Calculated properties

Cd2MgS3 in Cmc2_1, orthorhombic was studied in HSE, where its theoretical least direct gap equals 2.93 eV, its theoretical band gap with spin-orbit coupling equals 2.91 eV, its density equals 3.90 g/cm³ and its energy above competing phases equals 5 meV/atom. Within rev-vdW-DF2, ZrNbTe4 in C2/m is found to have a net moment of 0.00 μB/atom. Within r2SCAN+U, Ba(VO)2(PO4)2 in Cc (remark: the magnetic order is undecided) is found to have a net moment of 0.00 μB/atom. Fe3Co4Si in I4/mmm was studied in GGA-PBEsol, where its bulk modulus equals 220 GPa. Within r²SCAN, Cr47C48As in P-62m, hexagonal is found to have a volume of 8.2 Å³/atom. Sn2GaLa5 in I4/mcm, tetragonal was studied in r²SCAN, where its net moment equals 0.34 μB/atom. Within HSE, ordered Mg0.25Hg0.75S in I-42m, tetragonal is found to have a net moment of 0.00 μB/atom. the RhMn2(131) surface in Cmcm, orthorhombic was studied in RPA, on RPBE's structures, where its adsorption energy of H in the RPA equals -0.48 eV. Measurements on Mg2GeO4 (spinel, Fd-3m) find an optical gap of 5.1 eV (film, spectroscopic ellipsometry). Within DD-RSH-CAM with spin-orbit coupling, magnesium orthogermanate in Fd-3m, cubic is found to have a theoretical band gap of 7.20 eV. the IrHf6N4(013) surface in Cmcm, orthorhombic was studied in r²SCAN, where its surface energy equals 2.10 J/m2. Within r²SCAN, MoTiN2 in P6_3/mmc, hexagonal is found to have a volume of 9.8 Å³/atom. Within r²SCAN, barium dititanate in C2, monoclinic is found to have an electronic permittivity by r2SCAN of 4.89.